crystal; space group; case; functional; remark; result
gaseous WBr3; -; name: tungsten tribromide; PBE0-D3(BJ)//ωB97X-D3(BJ); not checked against measurements; "vertical ionization energy 8.13 eV; vertical electron affinity 1.65 eV; adiabatic electron affinity 2.02 eV; anion vertical detachment energy 2.63 eV"
amorphous InGaZnO4 (cooled at 3 K/ps); -; O atom (bonded to 2 In, 1 Ga and 1 Zn at 1.80 to 2.47 Å), defect-free, quenched sample 3; r²SCAN with semicore states; "such values missed their lab check; a learned potential made the glass"; quadrupole coupling C_Q of ¹⁷O 2.14 MHz
rutile TiO2 with 2 Ti replaced by Al and 1 oxygen vacancy in a supercell of 16 formula units; -; lowest arrangement found, (101) film strained 50% of the way to the lattice of MoO2, space group P1; r²SCAN+rVV10; "not checked against measurements; the rutile cell can't hold a distortion that may lower it; for one orientation of the dopants"; "strain energy relative to the stress-free cell 30.7 meV per formula unit; mean in-plane stress (positive if tensile) 6.6 GPa; strain imposed on the film's plane through the basal lattice constant (positive if tensile) 3.06 %; strain imposed on the film's plane through lattice constant c (positive if tensile) -2.72 %"
amorphous In-Ga-Zn oxide (In:Ga:Zn = 4:2:3); -; "In atom (neighbours O at 2.07, 2.11, 2.12 and 2.13 Å; H at 1.89 Å; nearest metal In at 3.25 Å; 1.89 Å from the defect) at an O vacancy holding one H (charge +1; as H on metal; the missing O was bonded to 3 In and 1 Zn; nearest metals In at 2.1 Å, In at 2.3 Å, Zn at 2.4 Å, In at 2.7 Å and Zn at 3.1 Å)"; LAK ΔSCF on r²SCAN geometries; "not checked against measurements; a learned potential made the glass; without the cell's charged background, about 0.2 eV higher per unit of positive charge"; core-level In 3d binding-energy shift (relative to its element's mean in the defect-free film) -0.12 eV
antipolar orthorhombic (Pbca) ZrO2 with Ge on 6.25% of the cation sites and uncompensated vacancies on 1.56% of the O sites; -; stress-free, one quasi-random Zr30Ge2O63 cell; r²SCAN+rVV10; -; "mean Bader charge of Ge 1.93 e; mean Bader charge of Zr 2.69 e; mean Bader charge of O -1.34 e"
the reaction cyclo[CH(CH2CH3)CH2CH2CH2CH2CH2]* → cyclo[C(CH2CH3)CH2CH2CH2CH2CH2]* + H* on Ru(10-11); -; -; harmonic transition-state theory on RPBE//rev-vdW-DF2; -; "log10 of the backward rate constant in s⁻¹ (300 °C, per site at unit coverages) 5.1; log10 of the reaction probability per collision from the gas (300 °C) -18.1"
orthorhombic Hf0.5Zr0.5O2(100) on amorphous SiO2; -; "O atom (bonded to 2 Si at 1.62 Å with an angle of 160°; 4.9 Å from the defect's centre; 5.3 Å into the amorphous SiO2 from the interface) at an O vacancy (charge 0; 3.3 Å into the amorphous SiO2 from the interface) in a stack"; r²SCAN ΔSCF on HSE06 geometries; "atoms' shifts narrowly missed their lab check; one small model of the interface; the alloy is an ordered stand-in; includes this model's interface dipole"; core-level O 1s binding-energy shift (relative to the mean line inside the orthorhombic Hf0.5Zr0.5O2 without the defect) 2.07 eV
dissociative electron attachment to gas-phase MoF4 yielding F⁻ and MoF3; -; -; B2GP-PLYP-D3(BJ)//ωB97X-D3(BJ); not checked against measurements; thermochemical threshold energy at 0 K 1.16 eV
dissociative electron attachment to gas-phase HfO(OH) yielding O⁻ and Hf(OH); -; -; ωB97M-V//ωB97X-D3(BJ); not checked against measurements; thermochemical threshold energy at 0 K 5.69 eV
wurtzite AlN; P63mc; W on Al's site, charge +3, no free-carrier scattering, 1e20 defects/cm³, 300 K, relaxation-time approximation; HSE06 (partly with r²SCAN force constants) + T-matrix and Boltzmann transport; "the same calculation in r2SCAN missed its lab check on dopants that give free carriers; the defect's scattering is probably a little low"; "phonon frequency (below which 50% of the heat is carried) 5.5 THz; phonon mean free path (below which 50% of the heat is carried) 41 nm"
diamond cubic Si; Fd-3m; B on Si's site next to interstitial Fe, charge 0, C3v symmetry; PBEsol at r²SCAN's lattice; further local modes may be missing; mean distance from B to 4 Si neighbours (for the defect's B, 64-site cell, one k-point) 2.099 Å
gaseous Mo(NtBu)2F2; -; name: bis(tert-butylimido)difluoromolybdenum; binary-encounter-Bethe (BEB) theory on Hartree-Fock orbitals with an ωB97M-V threshold; "not checked against measurements; Hartree-Fock's electronic state may differ from DFT's"; "total electron-impact ionization cross section at 10 eV 0.141 Å²; total electron-impact ionization cross section at 12 eV 0.554 Å²; total electron-impact ionization cross section at 15 eV 2.09 Å²; total electron-impact ionization cross section at 20 eV 7.66 Å²; total electron-impact ionization cross section at 30 eV 17.2 Å²; total electron-impact ionization cross section at 50 eV 25.9 Å²"
freestanding (001)-oriented ZrO2 thin film 4 cation layers thick, cut from the ferroelectric orthorhombic Pca2_1 phase; -; polarization along c, 1 OH⁻ adsorbed on the positive surface and 1 H⁺ on the negative surface per 27 Å² cell; r²SCAN+rVV10; not checked against measurements; "mean bond length in cation layer 1 (counted from the polarization's positive face) 2.093 Å; mean bond length in cation layer 2 (counted from the polarization's positive face) 2.151 Å; mean bond length in cation layer 3 (counted from the polarization's positive face) 2.146 Å; mean bond length in cation layer 4 (counted from the polarization's positive face) 2.110 Å"
an adlayer of NH on Al/Co-terminated CoAl(110); -; 0.91 nm² cell; rev-vdW-DF2; "not checked against measurements; the program warned about an electronic state"; mean formation energy per adsorbate (11.0 per nm², against NH3(g) and H2(g)) -0.27 eV
oxygen-deficient, lanthanum-doped HfO2 in the polar Pca21 structure (compensating vacancies on 1.56% of O sites, dopants on 6.25% of cation sites and filling adjacent cation layers one by one along the c axis); -; zero stress, Hf30La2O63 supercell, homogeneous switching via Pbcm with O atoms crossing the cation planes; HSE06 on r²SCAN+rVV10 geometries; not checked against measurements; switching barrier 167.5 meV per formula unit
H2O/TiN(111) (Ti-terminated, clean); -; coverage 1.08 per nm², reacted: split into OH (on Ti) and H (on Ti), 1 O-H bond opened; r²SCAN+rVV10; "this method missed its lab check; the slab's magnetism is unchecked; the slab's magnetism is probably much exaggerated; other products may be lower"; reactive adsorption energy from the gas (negative if exothermic) -4.11 eV